Crystal  Space group  Functional  Mass-specific isochoric heat capacity at 298 K [J/(g K)]
Sb8Se9S3  P-1  r²SCAN+rVV10  0.269
MgMnP2O7  C2  r²SCAN+U  0.706
Pb<sub>3</sub>O(OH)<sub>2</sub>I<sub>2</sub>  C2/m  r²SCAN  0.222
Ge1 K1 S4 Y1  P21  r²SCAN+rVV10  0.482
BaYSe2F  P4/mmm  r²SCAN+rVV10  0.293
BaZnSi<sub>3</sub>O<sub>8</sub>  P-1  r²SCAN  0.521
Ta<sub>2</sub>FePtSn<sub>2</sub>  I-42d  r²SCAN  0.166
KCoO<sub>2</sub>  P4/nmm  r²SCAN+U  0.632
CaV2O6  C2/m  r²SCAN  0.686
horváthite-(Y) (NaY(CO<sub>3</sub>)F<sub>2</sub>)  -  r²SCAN  0.692
GaAl(BO<sub>3</sub>)<sub>2</sub>  R-3  r²SCAN  0.672
LiGaRh<sub>4</sub>O<sub>8</sub>  F-43m  r²SCAN  0.412
Cs3SbS4  Pnma  r²SCAN+rVV10  0.290
SrIn<sub>2</sub>SnO<sub>6</sub>  R-3  r²SCAN  0.374
LaAgSe<sub>2</sub>  P2<sub>1</sub>/c  r²SCAN+rVV10  0.239
lithium monophosphide (LiP)  P2<sub>1</sub>/c  r²SCAN  1.14
Na2S2O6·2H2O  Pnma  r²SCAN  1.01
erbium(III) selenite (Er<sub>2</sub>(SeO<sub>3</sub>)<sub>3</sub>)  P-1  r²SCAN  0.374
BaCaAgBi  F-43m  r²SCAN+rVV10  0.199
BaAu<sub>2</sub>F<sub>8</sub>  I-4  r²SCAN  0.340
Cs<sub>2</sub>BeSe<sub>2</sub>  Cmmm  r²SCAN+rVV10  0.264
Al<sub>2</sub>SeS<sub>2</sub>  C2/m  r²SCAN+rVV10  0.547
trititanium pentaoxide (Ti<sub>3</sub>O<sub>5</sub>)  C2/m  r²SCAN+U  0.672
barium copper sulfide fluoride (BaCuSF)  P4/nmm  r²SCAN  0.373
La<sub>4</sub>CuO<sub>7</sub>  C2/m  r²SCAN  0.349
CoScTe  F-43m  r²SCAN  0.300
erbium oxyselenide (Er<sub>2</sub>O<sub>2</sub>Se)  P-3m1  r²SCAN  0.241
chalcopyrite beryllium silicon nitride  I-42d  r²SCAN  0.764
YIn(BO3)2  R-3  r²SCAN  0.499
Sr<sub>4</sub>OI<sub>6</sub>  P6<sub>3</sub>mc  r²SCAN+rVV10  0.235
BaFe(SO<sub>4</sub>)<sub>2</sub>  P-1  r²SCAN+U  0.518
SrVSi2O6  C2/c  r²SCAN+U  0.581